Calculations on neutral Os_i in PbOsO3 (I41/amd) (40-atom cell, from the pure elements) with PBEsol yield an E_f of 4.48 eV. With PBEsol+SOC, we obtain for hexagonal GdInO3 (remark: doubtful) a maximum atom-resolved spin moment of 6.738 μB and a largest magnitude of the atomic orbital moment μ_L of 0.019 μB. Calculations on neutral Li_i in In8P7As (Pmmm) (32-atom cell, from the pure elements) with PET-MAD-S 1.6 (machine-learned potential) yield an E_f of -0.69 eV. With HSE06, we obtain for the (11-20) facet of SrCu2Se2 (P-3m1) (4.1 Å film) a computed band gap of 2.12 eV.